We ran PBEsol on a slab cut parallel to the (112̄0) plane of vanadium mononitride (VN) (ca. 8 Å thick) (remark: doubtful) and found that its unit-cell parameter a is 2.621 Å, its b is 4.695 Å, its mean nearest-neighbour distance is 1.982 Å and its thickness between the outermost atoms is 6.622 Å.

When B replacing Si (BSi) (site 2 of 3) in SnSi₅Ge₆ (No. 25) (substitution level 1/10) is calculated with PBEsol, the unit-cell parameter a is 3.914 Å, the b is 11.86 Å, the unit-cell parameter c is 5.596 Å, the average distance from the impurity site to the 4 nearest atoms is 2.128 Å and the change in average atomic volume is -3.601 %.